Computed values

Au2O(SeO3)2 in Pba2 by r2SCAN+rVV10 shifted to the HSE06 gap => index of refraction for a-polarized light (589 nm) 2.37, real part of the refractive index for E ∥ b at 589 nm 2.39, n (E ∥ c, λ = 589 nm) 2.11
BeSrRbBr₅ in C2/c by r2SCAN+rVV10 shifted to the HSE06 gap => RI at 589 nm (almost normal to the bc plane) 1.71, n at 589 nm along the indicatrix axis 3° from the crystallographic c axis 1.72, real part of the refractive index for E ∥ b at 589 nm 1.73
PuBrCl₃ in Cmcm by r2SCAN+rVV10 shifted to the HSE06 gap => index of refraction for a-polarized light (589 nm) 1.97, real part of the refractive index for E ∥ b at 589 nm 2.67, n (E ∥ c, λ = 589 nm) 2.13
C₁₉H₃₁ClN₂O in P1 by r2SCAN+rVV10 shifted to the HSE06 gap => index of refraction at 16° to the b-axis for a wavelength of 589 nm 1.59, RI at 589 nm (vibration direction 25° from a) 1.68, n at 589 nm along the indicatrix axis 24° from the crystallographic c axis 1.72
CuMg₂Ba₂P₃ in P6₃/mmc by r2SCAN shifted to the HSE06 gap => ordinary index no at 589 nm (E ⊥ c) 3.81, n (E ∥ c, λ = 589 nm) 3.38
OsFeO₄ in I4₁md by r2SCAN+U shifted to the HSE06 gap => ordinary index no at 589 nm (E ⊥ c) 3.83, n (E ∥ c, λ = 589 nm) 3.48
CaFe₄P₄O₁₆ in P1̄ by r2SCAN+U shifted to the HSE06 gap => n at 589 nm along the indicatrix axis 30° from the crystallographic c axis 1.73, RI at 589 nm (vibration direction 41° from a) 1.79, RI at 589 nm (vibration direction 50° from a) 1.80
NbK₅O₄Cl₂ in Amm2 by r2SCAN shifted to the HSE06 gap => index of refraction for a-polarized light (589 nm) 1.65, real part of the refractive index for E ∥ b at 589 nm 1.64, n (E ∥ c, λ = 589 nm) 1.66